Simulation summary

Task: estimate the MVS result for a free-standing 2D crystal of germanium monoselenide (space group R3̄m, #166) (1 layer).
Answer: electron effective mass 0.34 electron masses

Task: estimate the HSE result for cobalt trichloride (space group C2/m, #12).
Answer: electron effective mass 1.98 electron masses

Task: estimate the GGA-PBEsol result for BaPb4TeS4 (space group Imm2).
Answer: electron effective mass 0.34 electron masses

Q: What does r²SCAN give for Mg4ZnCd3S8 (space group P1)?
A: The electron effective mass is 0.23 electron masses.

Q: What does GGA-PBEsol give for Cd₃MgZn₂Se₅Te (space group Cm, #8)?
A: The electron effective mass is 0.08 electron masses.

Task: estimate the optB86b-vdW+U result for FrCrSe₂ (space group R3̄m, #166).
Answer: electron effective mass 0.28 electron masses

Q: What does rVV10 give for ordered WSe₁.₅Te₀.₅ (space group P2/m, #10) (remark: doubtful)?
A: The electron effective mass is 0.51 electron masses.

Q: What does EV93 give for Bi₂Ge₂O₇ (space group C2/m, #12)?
A: The electron effective mass is 0.58 electron masses.

Q: What does EV93 give for AsSeCl (space group C2/m, #12)?
A: The electron effective mass is 0.70 electron masses.

Task: estimate the r²SCAN result for AgCd₂AlS₄ (space group Ama2, #40).
Answer: electron effective mass 0.21 electron masses

Q: What does r²SCAN give for SrNa₂SeS (space group C2/m, #12)?
A: The electron effective mass is 0.27 electron masses.

Task: estimate the GGA-PBEsol result for KRbAsOF₅ (space group Imm2, #44).
Answer: electron effective mass 0.86 electron masses

Q: What does r²SCAN give for FrCdI₃ (space group C2/m, #12)?
A: The electron effective mass is 0.36 electron masses.

Q: What does HSE give for Ca₄TeSF₄ (space group Cmmm, #65) (remark: doubtful)?
A: The electron effective mass is 1.13 electron masses.

Q: What does r²SCAN give for Cu₂CdGeSeS₃ (space group Cm, #8)?
A: The electron effective mass is 0.11 electron masses.

Task: estimate the r²SCAN result for MgZn2P2 (space group P-3m1).
Answer: electron effective mass 0.23 electron masses